Computed values

According to r2SCAN, an O atom (bonded to 4 Zn; 3.68 Å from the defect) at an O vacancy holding two H (charge +2; as one H on metal and a hydroxyl; the missing O was bonded to 4 In; nearest metals In at 2.2 Å, In at 2.2 Å, In at 2.5 Å, Zn at 3.0 Å and In at 3.1 Å) in amorphous multicomponent oxide with In, Ga and Zn cations in a mole ratio of 2:1:3 (remark: not checked against measurements; a learned potential made the glass; includes a lasting rearrangement of the glass; without the cell's charged background, about 0.2 eV higher per unit of positive charge; with the core hole its sign may differ) has an initial-state O 1s binding-energy shift (relative to its element's mean in the defect-free film) of 0.14 eV and an initial-state O 1s binding-energy shift (relative to the same atom without the defect) of 0.12 eV.
At the r²SCAN+rVV10 level, the etch reaction LaF3(s) + 3 NH3(g) → La(NH2)3(g) + 3 HF(g) of crystalline LaF$_3$ (space group P-3c1) shows an overall reaction energy per atom removed of 9.35 eV.
At the r²SCAN+rVV10 on rescaled rev-vdW-DF2 geometries level, outward diffusion of S at the Si-terminated MnP-type RhSi(011) surface (axes b < a < c, 1.3 S atoms/nm², from its most stable site up to 2.15 Å deep to that on the surface) (remark: not checked against measurements; metastable, as a structure with a displaced host atom lies over 1 eV lower; the saddle leads to a state with a displaced host atom; not the effective barrier, as the route passes a lower minimum that would trap the atom) shows an energy of the saddle point relative to the starting site (without zero-point energy) of 0.15 eV.
At the r²SCAN on r²SCAN+rVV10 geometries level, the 6-cation-layer rutile (P42/mnm) TiO$_2$(110) slab in vacuum (2×1 cell, bare, doped with 1 Al for Ti and 1 interstitial H per 38 Å² cell, dopants in the outermost cation layer) (remark: the same calculation in r2SCAN+rVV10 missed its lab check) shows a segregation energy from the film's middle (negative if favorable) of -0.206 eV per Al.
At the r²SCAN+rVV10 level, an MFM capacitor at V = 0 (film: Pca21 Hf$_{0.5}$Zr$_{0.5}$O$_2$ (111), both electrodes: Ru (0001)) (6 cation planes thick, ordered alloy, hcp Ru strained to fit the film, abrupt single-domain model, polarization counted from cubic fluorite, with Pt in place of the metal of the electrode's first plane at its top interface, polarized toward the top interface) (remark: not checked against measurements) shows a shift of the top interface's electron barrier from the unmodified interface's of 0.08 eV.
At the harmonic transition-state theory on RPBE//rev-vdW-DF2 level, SiH$_2$Cl$_2$(ad) → SiHCl$_2$(ad) + H(ad) on Co/Si-terminated CoSi(100) precovered with 13.7 × 10¹⁴ Si atoms/cm² (1.17 nm² cell) (remark: the reactant is unbound in this method, so this means little) shows a log10 of the forward rate constant in s⁻¹ (200 °C) of 6.5, a log10 of the forward rate constant in s⁻¹ (300 °C) of 7.5 and a log10 of the forward rate constant in s⁻¹ (400 °C) of 8.2.
At the RPBE//rev-vdW-DF2 level, AlH$_2$* + CuCl* -> AlH$_2$Cl* + Cu* on Al/Cu-terminated θ CuAl$_2$ (101) shows an activation barrier from the separately adsorbed reactants of 0.30 eV.
According to dielectric-dependent r²SCAN hybrid on r²SCAN geometries, silicon interstitial at an a-type edge dislocation threading along [0001] in hexagonal SiC (space group P6$_3$mc, #186) (4H polytype, Burgers vector 1/3⟨11-20⟩, line along [0001], glide plane (1-100), lowest core structure found, one defect per 10.1 Å of line) (remark: the same calculation in r2SCAN missed its lab check in Si; may not be converged with the cell's size; a better reconstructed core would probably bind less; may include the metastable core's own relaxation) has a binding energy to the dislocation (positive if they attract, Fermi level at mid-gap, charge 0 at the core and +2 in the bulk) of 10.84 eV.
At the RPBE//r²SCAN+rVV10 level, the reaction CH3* + H* → CH4(g) (recombinative desorption) at neighbouring atoms of two dimers in one row (Ge-CH3 and Sn-H) on clean Ge(001)-(2×1) apart from the reaction site (2.56 nm² cell) (remark: not checked against measurements) shows a reaction energy (to the separated products) of -0.34 eV, a reaction energy (to the adsorbed products, before desorption) of 0.00 eV and a desorption energy of the gaseous product of -0.33 eV.
At the r²SCAN ΔSCF on r²SCAN+rVV10 geometries level, a C atom (bonded to 2 H, O and C; one of 3 alike) of intact adsorbed (3-aminopropyl)triethoxysilane on hydroxylated monoclinic ZrO2(-111), with 4.5 bridging OH per nm² (coverage 0.75 per nm²) (remark: not checked against measurements; a bond of the surface opens) shows a core-level C 1s binding-energy shift (relative to C bonded to 2 H, O and C in gaseous APTES) of -0.21 eV, an initial-state part of the C 1s shift (relative to C bonded to 2 H, O and C in gaseous APTES) of 0.80 eV and a final-state (screening) part of the C 1s shift (relative to C bonded to 2 H, O and C in gaseous APTES) of -1.01 eV.
At the ωB97M-V//r²SCAN+rVV10 level, the reaction Y* + PMe3(g) → Y(PMe3)* at a top Y atom (originally bonded to 3 O and 3 F) on fluorinated bixbyite Y2O3(111), with 3.1 F per nm² (1.94 nm² cell) (remark: not checked against measurements; a state may be metastable) shows a reaction energy of the ligand's uptake of -0.72 eV.
At the rev-vdW-DF2 + harmonic transition-state theory level, outdiffusion of sulfur at the ZrSi$_2$(021) surface with Si termination (axes c < a < b, 1.6 S atoms/nm², from its most stable site up to 2.58 Å deep to that on the surface) (remark: not checked against measurements; metastable, as a structure with a displaced host atom lies over 1 eV lower) shows a log10 of the rate constant in s⁻¹ (200 °C) of 10.3, a log10 of the rate constant in s⁻¹ (300 °C) of 10.7 and a log10 of the rate constant in s⁻¹ (400 °C) of 11.1.
According to RPBE ΔSCF on r²SCAN+rVV10 geometries, a C atom (bonded to O and Co, and to Ni of the surface; one of 2 alike) of intact adsorbed dicobalt hexacarbonyl tert-butylacetylene on bare NiSi(010), in the setting Pnma, whose b is the shortest axis (coverage 0.44 per nm²) (remark: not checked against measurements; the thin slab distorts; the surface is metastable, as it has a lower form; partly dissociated, with a bond stretched by over 18%; a bond of the surface opens) has a core-level C 1s binding-energy shift (relative to C bonded to O and Co in gaseous CCTBA, a mean over 6 such atoms, after adding the adsorbate-free surface's work function) of -2.78 eV.
According to rev-vdW-DF2, Si-terminated hexagonal MoSi$_2$(10$\bar{1}$1) slab with Cl in a subsurface interstitial position (1.4 Cl atoms/nm², most stable site 2.15 to 4.3 Å deep) (remark: this method missed its lab check on pure metals; metastable, as a structure with a displaced host atom lies over 1 eV lower) has an absorption energy (Cl taken from gaseous HCl minus ½ H2, negative if exothermic) of 7.49 eV and an energy relative to Cl on the surface of 8.79 eV.
According to r²SCAN+rVV10, a C atom (in C2H6Al; bonded to 3 H and Al, and to Cu of the surface) of the adsorbed product of the step AlMe3 → AlMe2* + Me* on bare Cu(110) (coverage 0.93 per nm²) (remark: the product may have lower forms) has a shortest bond length C-H of 1.09 Å, a longest bond length C-H of 1.11 Å, a bond length C-Al of 2.04 Å, a bond length C-Cu (to the surface) of 2.27 Å and a height above the adsorbate-free surface's top heavy atom of 2.3 Å.
According to DD-r²SCAN + one-dimensional multiphonon theory with HSE06 coupling, a carbon dopant on an oxygen site (C$_{\mathrm{O}}$) in HfZrO$_4$ (space group Pc, #7) (on the O site with 2 Hf + 2 Zr neighbours at a mean 2.19 Å, and after taking an electron on the O site with 2 Hf + 2 Zr neighbours at a mean 2.19 Å, net spin 0 μB at charge +4 and 1 μB at charge +3, in a metastable form at charge +3) (remark: it has rearranged away from the named sites; from an extrapolated curve; near or past the s-wave limit, so it only shows fast capture; such values missed their lab check badly, and real capture can be far faster) has a direct multiphonon capture cross-section at 300 K (electron capture at charge +4) of 3.5e-13 cm².
At the r2SCAN level, an extra Ni atom in amorphous Al3O3N (Fermi level at mid-gap) (remark: not checked against measurements; a learned potential made the glass) shows a most stable charge state of 1 e.
According to DD-r²SCAN, a molybdenum dopant on a gallium site (Mo$_{\mathrm{Ga}}$) in GaP (net spin 1 μB at charge 0 and 0 μB at charge -1) has a mass-weighted displacement ΔQ between the charge states (0/-1) of 0.95 amu^½ Å and a largest displacement of an atom between the charge states (0/-1) of 0.03 Å.
According to CCSD(T) with measured sublimation enthalpies and rev-vdW-DF2's formation energy of the solid, the reaction NbH3Cp2(g) + 4 SiH3Cl(g) → NbSi2(s) + 2 CpH(g) + 2 SiH2Cl2(g) + 9/2 H2(g) has a reaction enthalpy at 298 K of -1.19 eV.
At the rev-vdW-DF2 with spin-orbit coupling level, an antiparallel bilayer of Sb2Te3 in AbCaB CbAcB stacking (sites lettered from the bottom, anions in capitals) (remark: not checked against measurements; rough, as the gap is nearly or fully closed) shows a mean electrostatic potential at the upper layer's atoms minus the lower's of 41.6 mV.
At the RPBE ΔSCF on r²SCAN+rVV10 geometries level, a C atom (bonded to H, 2 C and Ru; one of 4 alike) of intact adsorbed tricarbonyl(1,3-cyclohexadiene)ruthenium on Ru(0001), with a quarter layer of O in hcp hollows (2×2) (coverage 0.99 per nm²) (remark: not checked against measurements) shows a core-level C 1s binding-energy shift (relative to C bonded to H, 2 C and Ru in gaseous Ru(chd)(CO)3, a mean over 4 such atoms, after adding the adsorbate-free surface's work function) of -1.42 eV.
At the r2SCAN level, C diffusion along the Σ5(310)[001] symmetric tilt GB in bcc W (remark: this method missed its lab check) shows a segregation energy from its most stable site in bulk W (negative if bound) of -2.88 eV.
At the rev-vdW-DF2 level, CH3C(CH3)CH3 adsorbed on Si-terminated tetragonal WSi2(112) precovered with 14.5 Si per nm² (1.24 nm² cell) (remark: the surface itself rearranges; the layer rearranges into a lower form than its reference; an adsorbed state may be short-lived; the search may have missed a lower arrangement of the layer) shows a net Bader charge on the adsorbate of -0.59 e, a work function change on adsorption of -0.45 eV and a highest harmonic wavenumber of the adsorbate of 2991 cm-1.
According to PBE0-D3(BJ)//ωB97X-D3(BJ), the gas-phase dissociation MgCp(OtBu) → Mg(OtBu) + Cp (remark: not checked against measurements) has a bond dissociation energy at 0 K of 3.40 eV.
At the harmonic transition-state theory on r²SCAN+rVV10//rev-vdW-DF2 level, the reaction Si2H6* + Br* → SiH3SiH2* + HBr* on Si-terminated Mo3Si(110) precovered with 7.4 Br per nm² (1.35 nm² cell) (remark: the same calculation in rev-vdW-DF2 missed its lab check on clean surfaces' barriers; the layer rearranges into a higher form than its reference, and a lower one may exist; the barrier may be too low, as DFT didn't follow the whole path) shows a log10 of the forward rate constant in s⁻¹ (200 °C, per site at unit coverages) of -3.7, a log10 of the forward rate constant in s⁻¹ (300 °C, per site at unit coverages) of -1.1 and a log10 of the forward rate constant in s⁻¹ (400 °C, per site at unit coverages) of 0.7.
According to r2SCAN, an O atom (bonded to 4 Zn; 1.68 Å from the defect) at interstitial H (charge +1; as a hydroxyl; nearest metals Zn at 2.3 Å, Zn at 2.4 Å, Zn at 2.4 Å, Ga at 2.6 Å and Zn at 3.1 Å) in amorphous GaZnO_x (Ga/Zn = 1/5) (remark: such values missed their lab check; a learned potential made the glass; includes a lasting rearrangement of the glass) has a quadrupole coupling C_Q of ¹⁷O of 3.15 MHz and a field-gradient asymmetry η of 0.82.
According to r2SCAN, a Zn atom (bonded to 4 O; 3.84 Å from the defect) at an O vacancy holding one H (charge +1; as H on metal; the missing O was bonded to 3 In and 1 Zn; nearest metals In at 2.1 Å, In at 2.2 Å, In at 2.6 Å, Zn at 3.3 Å and In at 3.4 Å) in amorphous In-Zn oxide (In:Zn = 5:1) (remark: such values missed their lab check; a learned potential made the glass) has a quadrupole coupling C_Q of ⁶⁷Zn of 24.7 MHz and a field-gradient asymmetry η of 0.72.
At the optB86b-vdW on r²SCAN geometries level, vacancy-mediated migration of lanthanum in cubic NiSi$_2$ (space group Fm$\bar{3}$m, #225) (on Si's site, paired with a vacancy of Si, rich limits set by the pure elements or spontaneous vacancies, ignoring other compounds) (remark: the same calculation in r2SCAN missed its lab check; an upper bound; diffusion in real samples may be far faster) shows an activation energy of diffusion with equilibrium vacancies (Ni-rich) of -0.88 eV and an activation energy of diffusion with equilibrium vacancies (Si-rich) of -0.39 eV.
At the r²SCAN+rVV10 level, Si(111), with one H on each top Si atom, after adsorbing 1.7 HCl per nm² (1.15 nm² cell) (remark: a rebuilt layer, which a real surface needn't reach; this method missed its lab check on level shifts) shows a highest occupied level of the slab's upper half (relative to vacuum) of -5.23 eV and a lowest unoccupied level of the slab's upper half (relative to vacuum) of -3.86 eV.
According to rev-vdW-DF2, SiH$_3$Cl on the CO-modified CoSi$_2$(111) slab (silicon termination, initial CO surface density 3.6 per nm²) (1.12 nm² cell) has a Si-H bond length within the adsorbate of 1.49 Å and a Si-Cl bond length within the adsorbate of 2.08 Å.
At the rev-vdW-DF2 level, an ordered monolayer of the sulfonic acid C10H5F17O3S (R-SO3H → RSO3* + H*, R = 1H,1H,2H,2H-perfluorodecyl, H* on a surface anion) on bare (10$\bar{1}$0) surface of AlN (2.16 molecules per nm², 1 per cell) (remark: this kind of calculation missed its lab check; such changes were mostly too negative) shows a change in work function on coating (the step in the vacuum level, with no band bending) of -0.48 eV.
According to r2SCAN, the V_N–He complex in tetragonal Ti$_2$N (space group P4$_2$/mnm, #136) (He next to 4 Ti) has a shortest He-Ti distance of 1.91 Å, a distance of He from the nearest ideal Ti site (an occupied one) of 1.74 Å and a distance of He from the nearest vacated N site of 1.8 Å.